First-principles data

formula, space group, functional, heat of formation [eV/atom], lab value
monoclinic NdO(OH), P2_1/m, DFT (r2SCAN), -2.75, -
beta-silver telluride, -, DFT (PBEsol), -0.04, formation enthalpy -37.24 kJ/mol
rhombohedral Ni5O8 (nickel oxide), R-3m, PBE+U, -0.78, -
tetragonal RbCuFeF7 (rubidium copper iron fluoride), P4mm, DFT (r2SCAN), -2.35, -
trigonal BaZrV2O8 (barium zirconium vanadium oxide), P-3m1, DFT (r2SCAN), -3.08, -
La3Ni2O6, I4/mmm, DFT (PBE), -2.49, -
Ba7Ga2Bi6, R3, DFT (r2SCAN), -1.02, -
triclinic aluminum hydroxide, P1, r²SCAN+rVV10, -1.90, Al(OH)3 (phase not stated): formation enthalpy -1276 kJ/mol (298 K)
rhombohedral CaThSi2Se6, R3, rev-vdW-DF2, -1.05, -
tetragonal Cr2ThSi2O8, P422, r²SCAN+U, -2.85, -
trigonal MnGeTe3, P-31m, DFT (r2SCAN), -0.27, -
orthorhombic CsZnAuSe2 (cesium zinc gold selenide), Cmme, r²SCAN+rVV10, -0.87, -